formula  case  method  remark  0 K thermochemical threshold energy [eV]
gas-phase dissociative ionization e⁻ + MgCp(OtBu) → MgCp + OtBu⁺ (rearranged) + 2 e⁻  -  ωB97M-V//ωB97X-D3(BJ)  not checked against measurements  10.04
gas-phase dissociative ionization e⁻ + YCp2(SH) → YCp2⁺ + SH + 2 e⁻  -  ωB97M-V//ωB97X-D3(BJ)  not checked against measurements  9.01
gas-phase dissociative ionization e⁻ + CoCp(CO)(py) → CoCp(CO) + pyridine⁺ + 2 e⁻  py: pyridine  r2SCAN-D4//ωB97X-D3(BJ)  not checked against measurements; a ground state's spin is unsure  9.48
O2CH⁻ + Sn(O2CH) fragmentation channel in DEA to gaseous Sn(O2CH)2  -  CCSD(T)//ωB97X-D3(BJ)  not checked against measurements  0.84